Simulation summary

Formula, Symmetry, System, Functional, Remark, Result
RuTi3, #71, "(010) surface, 6.7 Å film", r2SCAN meta-GGA, -, avg. NN distance rNN 2.563 Å; separation of the film's two opposite outermost atomic planes 4.583 Å; minimum interatomic distance 2.529 Å
gersdorffite-P213 (nickel arsenide sulfide), -, "neutral antisite S on the As sublattice (S_As), 24-atom cell, from the pure elements", HSE06 hybrid DFT, doubtful: it includes the strain energy of another functional's geometry, formation enthalpy 0.61 eV